Task: estimate the HISS result for Co5Ni7B4 (P1, No. 1).
Answer: magnetization M 0.82 μB/atom